First-principles data

[B2GP-PLYP-D3(BJ)//ωB97X-D3(BJ)] gas-phase ion-pair formation e⁻ + Zr(OMe)4(SMe2) → Zr(OMe)3(SMe2)⁺ + OCH3⁻ + e⁻ (remark: not checked against measurements): 0 K thermochemical threshold energy = 7.62 eV
[r2SCAN-D4//ωB97X-D3(BJ)] the gas-phase dissociative electron attachment e⁻ + Ti(OMe)4(NHMe2) → Ti(OMe)3(NHMe2) + OCH3⁻ (remark: not checked against measurements): 0 K thermochemical threshold energy = 2.64 eV
[PBE0-D3(BJ)//ωB97X-D3(BJ)] gas-phase electron-impact dissociative ionization e + Co(CF3)(CO)4 → Co(CO)4⁺ + CF3 + 2e (remark: not checked against measurements; a ground state's spin is unsure): 0 K thermochemical threshold energy = 9.31 eV
[B2GP-PLYP-D3(BJ)//ωB97X-D3(BJ)] gas-phase dissociative ionization e⁻ + B(SMe)3 → B(SMe)2 + SMe⁺ (rearranged) + 2 e⁻ (remark: not checked against measurements): 0 K thermochemical threshold energy = 12.09 eV
[CCSD(T)//ωB97X-D3(BJ)] gas-phase ion-pair formation e⁻ + V(OMe)3 → V(OMe)2⁺ + OCH3⁻ + e⁻ (remark: not checked against measurements): 0 K thermochemical threshold energy = 9.13 eV
[B2GP-PLYP-D3(BJ)//ωB97X-D3(BJ)] gas-phase dissociative electron attachment e⁻ + BMe2(acac) → BMe(acac) + CH3⁻, acac: acetylacetonato (remark: not checked against measurements): 0 K thermochemical threshold energy = 2.31 eV
[B2GP-PLYP-D3(BJ)//ωB97X-D3(BJ)] gas-phase dissociative ionization e⁻ + Se(NEt2)(OH) → Se(NEt2)⁺ + OH + 2 e⁻ (remark: not checked against measurements): 0 K thermochemical threshold energy = 9.91 eV
[ωB97M-V//ωB97X-D3(BJ)] the gas-phase dissociative ionization e⁻ + Sn(NMe2)3 → Sn(NMe2)2 + NMe2⁺ (rearranged) + 2 e⁻ (remark: not checked against measurements): 0 K thermochemical threshold energy = 6.54 eV